Computed values

At the PBEsol level, LiAu3 (I4/mmm) (ε_biax = +2.25% in the (001) plane) shows a calculated E_gap of 0.00 eV.
At the LDA level, GeSi3 (Pmm2) (remark: doubtful) shows an electron effective mass m* of 0.33 mₑ.
According to r2SCAN, YSc2N3 (Immm) (under 2 GPa) has a mean atomic volume of 12.4 Å³ per atom.
At the EAM (force field) level, L10 FePd shows a GH of 55.50 GPa, a Hill-averaged Young's modulus of 150.6 GPa, a stiffness matrix element C11 of 268.0 GPa, a stiffness matrix element C12 of 105.9 GPa, a stiffness matrix element C13 of 156.8 GPa and a stiffness matrix element C33 of 202.2 GPa.
According to LDA, GeSiC2 (P3m1) (ε_biax = +3.6% in the (11-20) plane) has a total energy per atom referenced to zero strain of 43.84 meV/atom and a half-trace of the in-plane stress tensor (compression negative) of 16.91 GPa.
At the MACE-MPA-0 (machine-learned potential) level, Pb2HfTiO6 (P4mm) (initial symmetry P4mm) shows a ΔEf of -2.60 eV atom⁻¹.
At the PBE level, GeSi7C8 (R3m) (ε_biax = +1.6% in the (0001) plane) shows an electron effective mass m* of 0.44 mₑ.
At the mBJ level, Ta2O5 (Pmm2) (under uniaxial strain of +1% in the [001] direction) shows a hole effective mass (harmonic mean over directions) of 2.041 mₑ.